When the HfCl2 + I⁻ channel of DEA to gaseous HfCl2I is calculated with r2SCAN-D4//ωB97X-D3(BJ) (remark: not checked against measurements), the reaction threshold energy from thermochemistry at 0 K is 0.88 eV.